Crystal & Space group & System & Functional & Remark & Formation enthalpy [eV] \\
\hline
PtSe$_{2}$ (platinum diselenide) & - & neutral Se-site vacancy (V$_\text{Se}$) in a sheet, 36-atom cell, Se-rich & GGA-PBE & - & 1.8 \\
lacunar spinel GaTa$_{4}$Se$_{8}$ & - & neutral Ga-on-Se antisite (Ga$_\text{Se}$) (3-fold site), 26-atom cell, from the pure elements & r²SCAN & - & 2.9 \\
sphalerite-type cadmium telluride & - & neutral Te-on-Cd antisite (Te$_\text{Cd}$), 32-atom cell, Te-rich & GGA-PBEsol & - & 1.4 \\
SbI$_{3}$ (antimony triiodide) & P-31m, No. 162 & neutral interstitial Li (Li$_\text{i}$), 24-atom cell, I-rich & PBE+D3(BJ) & - & -1.1 \\
Ti$_{2}$TaNbRu$_{4}$ & P4/mmm, No. 123 & neutral Ti-on-Nb antisite (Ti$_\text{Nb}$), 32-atom cell, from the pure elements & SevenNet-0 (machine-learned potential) & - & -1.3 \\
SbNbO4 & Pna21 & neutral Nb interstitial, 48-atom cell, from the pure elements & GGA-PBEsol & - & 1.3 \\
WMo3Ge4Si4 & P4mm & neutral Ge vacancy (next to 5 Ge, 4 Mo and 1 W), 24-atom cell, from the pure elements & r²SCAN & - & 1.7 \\
SiSn & Imm2, No. 44 & neutral Sn-site vacancy (V$_\text{Sn}$) (site 3 of 3), 30-atom cell, Si-rich & r²SCAN & - & 2.2 \\
Ga2Al5As5Sb2 & R3m & neutral Sb-on-Al antisite (site 3 of 5), 42-atom cell, from the pure elements & PBE+D3(BJ) & doubtful: it includes the strain energy of another functional's geometry & 2.4 \\
CdZnS$_{2}$ & P3m1, No. 156 & neutral Zn-site vacancy (V$_\text{Zn}$), 36-atom cell, from the pure elements & r²SCAN & doubtful & 4.5 \\
VF2 & P42/mnm & neutral F vacancy, 24-atom cell, F-rich & GGA-PBE & - & 5.6 \\
BaPbHf$_{2}$O$_{6}$ & Pmm2, No. 25 & neutral Ba interstitial (Ba$_\text{i}$), 30-atom cell, from the pure elements & GGA-PBEsol & doubtful: it includes the strain energy of another functional's geometry & 0.9 \\